| crystal | symmetry | method | density of states at the Fermi level [per eV per atom] |
|---|---|---|---|
| Mn5Nb4Zr | P4/mmm | r2SCAN | 0.51 |
| NiTi7C5 | Cmcm | r2SCAN | 0.28 |